Calculations on Al in Fm-3m, #225 (constant hydrostatic P = −2 GPa, tension ∥ [100], other σij relaxed, σ and ε referenced to the state under P alone) with r²SCAN (remark: past the first instability in r2SCAN) yield a true tensile stress at 35% strain of 13.0 GPa.

Calculations on SiC in P63mc, #186 (4H, uniaxial tensile stress along [10-11]) with RPBE yield a true tensile stress at 1% strain of 4.19 GPa, a true tensile stress at 2.5% strain of 10.2 GPa, a true tensile stress at 5% strain of 19.5 GPa, a true tensile stress at 7.5% strain of 27.7 GPa, a true tensile stress at 10% strain of 34.7 GPa and a true tensile stress at 12.5% strain of 40.4 GPa.